Computed values

a-Ga-Zn-O (cation ratio Ga:Zn = 5:1), Ga atom (bonded to 4 O; 3.43 Å from the defect) at an O vacancy holding two H (charge 0; as two H on metals; the missing O was bonded to 3 Ga; nearest metals Ga at 1.6 Å, Ga at 2.0 Å, Ga at 2.1 Å, Ga at 3.5 Å and Ga at 3.5 Å) by r2SCAN (remark: such values missed their lab check; a learned potential made the glass) → quadrupole coupling C_Q of ⁷¹Ga -21.9 MHz, field-gradient asymmetry η 0.33
amorphous In-Ga-Zn oxide (In:Ga:Zn = 4:1:1), In atom (neighbours O at 2.04, 2.05, 2.05 and 2.09 Å; nearest metal Zn at 3.24 Å; 4.51 Å from the defect) at an O vacancy (charge +1; the missing O was bonded to 1 In, 1 Ga and 2 Zn; nearest metals Ga at 1.7 Å, Zn at 2.3 Å, In at 2.4 Å, Zn at 2.5 Å and Zn at 3.3 Å) by LAK on r2SCAN geometries (remark: a learned potential made the glass; it may ionize in a larger cell; this form is never the stable one in HSE06) → net s spin on the atom (in its PAW sphere) 0.001 electrons, net p spin on the atom (in its PAW sphere) 0.001 electrons, net d spin on the atom (in its PAW sphere) 0.000 electrons
monoclinic HfO2 in P21/c, vacancy of O next to interstitial H, charge +1, on the O site with 3 Hf at 2.04 to 2.14 Å by r2SCAN (remark: such values missed their lab check; the H fills the vacancy) → initial-state O 1s binding-energy shift from the perfect crystal (one atom 3.6 Å from the defect's centre) 0.23 eV, initial-state O 1s binding-energy shift from the perfect crystal (one atom 4.0 Å from the defect's centre) 0.36 eV, initial-state O 1s binding-energy shift from the perfect crystal (one atom 4.2 Å from the defect's centre) 0.39 eV
the gas-phase dissociation Ta(NtBu)(NH2)⁺ → Ta(NH2) + NtBu⁺ (rearranged) by ωB97M-V//ωB97X-D3(BJ) (remark: not checked against measurements) → dissociation energy at 0 K 5.34 eV
wurtzite Ga0.75Sc0.25N with In on 4.17% of the cation sites, stress-free, one quasi-random Ga34Sc12In2N48 cell, uniform polarization reversal through the layered hexagonal structure by r2SCAN+rVV10 (remark: this method missed its lab check; real films switch at far lower fields) → intrinsic coercive field from the path's steepest slope (forward) 25.3 MV/cm, intrinsic coercive field from the path's steepest slope (backward) 25.1 MV/cm
Ag in Fm$\bar{3}$m, cubic, (111) cleavage through a layer of substitutional Cu on Ag sites, Cu areal density 3.42 nm⁻², i.e. 1 per 4 in-plane primitive cells, uncharged cell, interlayer spacing 2.37 Å at the cut by PBEsol on rescaled r2SCAN geometries (remark: not checked against measurements) → relaxed work of separation (both faces together) 2.14 J/m²
amorphous SiO2 with one OH group to six Si (modelled as Si36O75H6), reaction Si-OH + H2O → Si-OH + H2O of one molecule with one Si-OH bond, lowest found in a search over such bonds by PBE0-D3(BJ) on r2SCAN+rVV10 geometries (remark: barely checked against measurements; the glass is a bond-switching model; probably about 0.2 eV too low, to judge by coupled cluster on molecules) → transition-state energy (relative to the free gas and the empty glass) 0.75 eV
the reaction WBr5* + SiCl3* → WBr4* + SiBrCl3* on Si-terminated tetragonal WSi2(112) by harmonic transition-state theory on r2SCAN+rVV10//rev-vdW-DF2 (remark: the same calculation in rev-vdW-DF2 missed its lab check on barriers; further bonds break past the saddle) → log10 of the forward rate constant in s⁻¹ (200 °C, per site at unit coverages) -2.2, log10 of the forward rate constant in s⁻¹ (300 °C, per site at unit coverages) 0.3, log10 of the forward rate constant in s⁻¹ (400 °C, per site at unit coverages) 2.0
the aqueous cleavage of the Al-O bond of Al(OH)2(H2O)-OAl(OH)2(H2O) (a cluster model of Al2O3) by water, 3 further explicit waters, in pure water, hydrolysis by ωB97M-V/SMD//B3LYP-D4 (remark: this method missed its lab check; includes the metal's uptake of water; the metal may hold too few waters; forms with a further bridge, which can be much lower, were left out) → Gibbs energy of the reactant complex relative to the separated reactants (25 °C) -12.4 kJ/mol, Gibbs energy of the transition state relative to the separated reactants (Al-O breaks, 25 °C) 24.2 kJ/mol, Gibbs energy of the product complex relative to the separated reactants (25 °C) 3.7 kJ/mol
amorphous WO$_3$ with 4.1 OH/nm² (model of the native oxide on W), reaction O-H* + SiMe3(NMe2) → O-SiMe3* + HNMe2 (SiMe3(NMe2) = (dimethylamino)trimethylsilane), 10 Pa gas pressure, 1.46 nm² cell by transition-state theory on HSE06-D3(BJ)//r2SCAN+rVV10 (remark: r2SCAN+rVV10 missed its lab check on sticking probabilities; a higher saddle may lie on the way; a lower path may exist; no saddle was found; one patch of a glass that a learned potential made; with estimated vibrations) → log10 of the reaction probability per collision (250 °C) 0.0
HF-assisted hydrolysis of the Si–Cl bond in SiCl$_2$(OH)-Cl in aqueous solution, 3 added explicit waters, c(etchant) = 1 mol/L, along the associative path by B3LYP-D4/C-PCM (remark: this method missed its lab check) → Gibbs energy rise at 25 °C (between the two points that set ωB97M-V's barrier) 46.0 kJ/mol
hcp Ru (10$\bar{1}$3)[1$\bar{2}$10] symmetrical tilt grain boundary containing P, Ru-site substitution, solute areal density 1.5 nm⁻² by r2SCAN → shortest P-Ru distance 2.40 Å, Bader charge of the P solute -0.34 e, expansion normal to the boundary, relative to the clean one -0.04 Å
gas-phase reaction Ru(allyl)2(CO)2 → Ru(allyl)2(CO) + CO by PBE0-D3(BJ) → Ru-C distance to the leaving ligand in the reactant 1.885 Å, total Wiberg-Mayer bond order to the leaving ligand 0.95, relaxed force constant of the bond that breaks 292 N/m, Bader charge on the leaving ligand in the reactant -0.18 e, electronic dissociation energy to unrelaxed fragments 222 kJ/mol
hydrogenated amorphous silicon carbide (a-SiC:H, 42 at.% H, Si$_{40}$C$_{44}$H$_{60}$ cell), one HF molecule, most stable site in a single supercell, center 2.22 Å from the nearest unperturbed host atom, shortest guest–host distance d(H–H) = 1.45 Å by r2SCAN on r2SCAN+rVV10 geometries (remark: not checked against measurements; the glass is a bond-switching model) → solution energy (from the free gas, negative if bound) -0.21 eV
wurtzite AlN, N-on-Al antisite defect, overall spin moment 1 μB when the defect charge is -1, 2 μB when it is -2 by HISS + one-dimensional multiphonon theory with HSE06 coupling (remark: the carrier changes its orbital on the way; one vibration describes it poorly; from an extrapolated curve; such values missed their lab check badly, and real capture can be far faster) → direct multiphonon capture cross-section at 300 K (electron capture at charge -1) 1.6e-20 cm²
near-surface diffusion of atomic C into the Ir(111) slab, 1.7 C atoms per nm², from the lowest-energy adsorption site to the lowest-energy subsurface site at depth ≤ 2.15 Å by rev-vdW-DF2 + harmonic transition-state theory → log10 of the rate constant in s⁻¹ (200 °C) -5.9, log10 of the rate constant in s⁻¹ (300 °C) -2.6, log10 of the rate constant in s⁻¹ (400 °C) -0.3
nickel silicide NiSi in Pnma, orthorhombic, Co dissolved, element-rich limits at μ$_i$ = μ$_i$(pure element) or where a vacancy formation energy reaches zero, other compounds neglected by r2SCAN (remark: not checked against measurements) → equilibrium activation energy of diffusion as an interstitial, from its most stable site (Ni-rich) 3.25 eV, equilibrium activation energy of diffusion as an interstitial, from its most stable site (Si-rich) 4.20 eV
B-Nb2O5 in C2/c, interstitial Zn by DD-RSH-CAM → distance from the Zn atom to its nearest neighbour, O (charge +2) 1.96 Å, distance from the Zn atom to its nearest neighbour, O (charge +1) 1.94 Å
ZrAl3 in I4/mmm, (110) surface, outer planes as cut: Al2Zr2/Al4/Al2Zr2/Al4 at depths of 0.0/1.4/2.8/4.3 Å, axes: 4.0 × 4.0 × 17.3 Å by r2SCAN+rVV10//rev-vdW-DF2 (remark: not checked against measurements) → work function 3.96 eV [measured: ZrAl3 (phase not stated): work function 3.31 eV (1400 K, approximate)]
β-Si$_3$N$_4$(0001) surface with 6.0 NH$_2$ and 6.0 NH groups per nm², etch step (*N)2(*NH)SiF + H2(g) → (*N)2SiHF···*NH2 (H2 adding across the Si-N back bond (to *NH)), A = 1.50 nm² per surface cell by rev-vdW-DF2//r2SCAN+rVV10 (remark: not checked against measurements) → adsorption energy before reaction (negative if bound) -0.03 eV, reaction energy (from the separated reactants to the product) 1.70 eV
diamond cubic Si, As in an interstitial position, charge state +1, free-carrier scattering neglected by r2SCAN + T-matrix and Boltzmann transport (remark: this method missed its lab check on dopants that give free carriers) → threshold defect concentration (lowering the lattice thermal conductivity at 300 K by 10%) 2e+18 cm⁻³, threshold defect concentration (lowering the lattice thermal conductivity at 300 K by 50%) 3.9e+19 cm⁻³
Hf(NMe2)4 adsorbed on Si0.5Ge0.5(100)-(2×1), with one H on each dimer atom, adsorbed as the whole molecule, 0.82 per square nanometre by r2SCAN+rVV10 (remark: one random arrangement of the alloy) → deformation energy of the surface 0.01 eV, deformation energy of the adsorbate 0.03 eV, interaction energy of the deformed adsorbate and surface -0.71 eV, nonlocal dispersion term of the adsorption energy -0.54 eV
F + Bi system (two neutral atoms in free space), lowest state found, referenced to the free atoms by scalar-relativistic r2SCAN (remark: not checked against measurements; lacks spin-orbit coupling, which matters here) → interaction energy (1.5 Å apart) 3.363 eV, interaction energy (1.6 Å apart) -0.112 eV, interaction energy (1.8 Å apart) -3.272 eV
atomic S adsorbed on hydroxylated monoclinic ZrO$_2$($\bar{1}$11) (bridging OH: 4.5 nm⁻²), adsorbate density 0.75 nm^-2 by ωB97M-V//r2SCAN+rVV10 (remark: not checked against measurements) → adsorption energy (negative if bound) -2.33 eV
amorphous In-Ga oxide (In:Ga = 1:2), O atom (bonded to 1 In and 2 Ga; to 1 In and 3 Ga without the defect; 3.02 Å from the defect) at interstitial H (charge +1; as a hydroxyl; nearest metals Ga at 2.4 Å, Ga at 2.4 Å, Ga at 2.7 Å, Ga at 2.8 Å and Ga at 3.0 Å) by HSE06 on r2SCAN geometries (remark: such values missed their lab check; a learned potential made the glass; includes a lasting rearrangement of the glass) → quadrupole coupling C_Q of ¹⁷O -2.89 MHz
loss of F⁻ from ZrOF on gas-phase electron attachment to leave neutral ZrO by PBE0-D3(BJ)//ωB97X-D3(BJ) (remark: not checked against measurements; a ground state's spin is unsure) → thermochemical threshold energy at 0 K 3.05 eV
amorphous In-Ga-Zn oxide (In:Ga:Zn = 3:1:1), O atom (bonded to 1 In, 1 Ga and 2 Zn; 3.56 Å from the defect) at an O vacancy holding one H (charge +1; as H on metal; the missing O was bonded to 2 In and 1 Zn; nearest metals In at 1.9 Å, In at 2.2 Å, Zn at 3.0 Å, Ga at 3.2 Å and In at 3.7 Å) by HSE06 on r2SCAN geometries (remark: such values missed their lab check; a learned potential made the glass; includes a lasting rearrangement of the glass) → quadrupole coupling C_Q of ¹⁷O 2.09 MHz
CdI2-type TiTe$_2$, at the r2SCAN equilibrium geometry by PBEsol + Boltzmann transport with a constant relaxation time (remark: the same calculation in r2SCAN missed its lab check on Hall coefficients for a constant mean free path; without dispersion, so weakly bound layers or chains may lie too far apart; the lattice has imaginary phonons at 295 K in one or more functionals; the mean Hall coefficient's sign depends on the scattering that is assumed; so anisotropic that a polycrystal's value can lie far from the mean) → ordinary weak-field Hall coefficient at 295 K (negative if electron-like) (field along a) -0.204 ×10⁻¹⁰ m³/C, ordinary weak-field Hall coefficient at 295 K (negative if electron-like) (field along c) 11.7 ×10⁻¹⁰ m³/C, ordinary weak-field Hall coefficient at 295 K (negative if electron-like) (averaged over directions) 3.77 ×10⁻¹⁰ m³/C
PH$_3$ on GaN(0001) where each top Ga atom carries either OH (three in four) or H$_2$O (one in four), adsorbed as the whole molecule, 0.95 per square nanometre by r2SCAN+rVV10 (remark: not checked against measurements; the slab has an unscreened polarization field; the surface is metastable, as it has a lower form) → adsorption energy (negative if bound) -0.29 eV
clean W(110) surface, reaction [I]* + HfCl4 → Cl* + [I]HfCl3 at a full inhibitor layer of iodoethane (bound by EtI → C2H4* + I* + ½ H2; 2.7 per nm²), slab cell with a surface area of 1.48 nm² by r2SCAN+rVV10 (remark: not checked against measurements) → reaction energy (from the separated reactants to the separated products) 0.92 eV
gas-phase reaction Sn(SiH3)Cl3 → SnCl3 + SiH3 by PBE0-D3(BJ) → Sn-Si distance to the leaving ligand in the reactant 2.567 Å, total Wiberg-Mayer bond order to the leaving ligand 0.88, relaxed force constant of the bond that breaks 136 N/m, Bader charge on the leaving ligand in the reactant 0.20 e, electronic dissociation energy to unrelaxed fragments 268 kJ/mol
Si2ON2 in Cmc21, Bi on Si's site, with the pure elements as reservoirs by rev-vdW-DF2 with HSE06 band edges (remark: not converged with the cell's size; not checked against measurements) → formation energy with Fermi level in mid gap 6.85 eV, most stable charge with Fermi level in mid gap -1 e